Simulation summary

- full-Heusler AlFeCo₂: r²SCAN calculated density 7.36 g/cm^3, formation energy with respect to competing phases -8 meV atom⁻¹, crystal binding energy relative to isolated atoms 4.82 eV per atom, DOS(E_F) 0.23 per eV per atom
- ScLiCs₂Cl₆ in R3̄m: r²SCAN calculated density 3.17 g/cm^3, formation energy with respect to competing phases -17 meV atom⁻¹, crystal binding energy relative to isolated atoms 3.87 eV per atom
- ZrGeSb in P4/nmm: r²SCAN calculated density 7.46 g/cm^3, formation energy with respect to competing phases 2 meV atom⁻¹, crystal binding energy relative to isolated atoms 4.69 eV per atom, DOS(E_F) 0.32 per eV per atom
- MnCoAs in Pnma: r²SCAN calculated density 7.87 g/cm^3, formation energy with respect to competing phases 37 meV atom⁻¹, crystal binding energy relative to isolated atoms 3.90 eV per atom, DOS(E_F) 0.25 per eV per atom
- KAlTe2 in I4/mcm: r2SCAN+rVV10 calculated density 4.21 g/cm^3, crystal binding energy relative to isolated atoms 3.37 eV per atom
- D022 TaNi3 in I4/mmm: r²SCAN calculated density 12.35 g/cm^3, formation energy with respect to competing phases -73 meV atom⁻¹, crystal binding energy relative to isolated atoms 5.82 eV per atom, DOS(E_F) 0.36 per eV per atom
- rock-salt ScS in Fm3̄m: r2SCAN+rVV10 calculated density 3.65 g/cm^3, crystal binding energy relative to isolated atoms 5.80 eV per atom, DOS(E_F) 0.503 per eV per atom [experiment: density = 3.59 g/cm³ (pycnometry)]
- ScTe₂ in Immm: r2SCAN+rVV10 calculated density 6.15 g/cm^3, formation energy with respect to competing phases 56 meV atom⁻¹, crystal binding energy relative to isolated atoms 4.22 eV per atom, DOS(E_F) 0.28 per eV per atom
- Zn₅TeSe₄ in R3m: r2SCAN+rVV10 calculated density 5.44 g/cm^3, formation energy with respect to competing phases 20 meV atom⁻¹, crystal binding energy relative to isolated atoms 2.92 eV per atom
- Al₃Mn₄Ti₂ in I4/mmm: r²SCAN calculated density 4.97 g/cm^3, formation energy with respect to competing phases 79 meV atom⁻¹, crystal binding energy relative to isolated atoms 3.93 eV per atom, DOS(E_F) 0.51 per eV per atom
- PuAc₂O₆ in P3̄m1: r²SCAN calculated density 9.47 g/cm^3, formation energy with respect to competing phases 29 meV atom⁻¹, crystal binding energy relative to isolated atoms 6.33 eV per atom
- Al₂NiDy in Cmcm: r²SCAN calculated density 6.50 g/cm^3, formation energy with respect to competing phases -33 meV atom⁻¹, DOS(E_F) 0.39 per eV per atom
- Cd2TiO4 in Fd-3m: r²SCAN calculated density 6.15 g/cm^3, formation energy with respect to competing phases 49 meV atom⁻¹, crystal binding energy relative to isolated atoms 4.73 eV per atom
- AgRhS2 in R3m: r²SCAN calculated density 6.28 g/cm^3, formation energy with respect to competing phases 38 meV atom⁻¹, crystal binding energy relative to isolated atoms 3.98 eV per atom
- KGe₃As₃ in Pnma: r2SCAN+rVV10 calculated density 4.51 g/cm^3, formation energy with respect to competing phases 13 meV atom⁻¹, crystal binding energy relative to isolated atoms 3.43 eV per atom
- SnMnCo₂ in Fm3̄m: r²SCAN calculated density 9.19 g/cm^3, formation energy with respect to competing phases -19 meV atom⁻¹, crystal binding energy relative to isolated atoms 4.12 eV per atom, DOS(E_F) 0.38 per eV per atom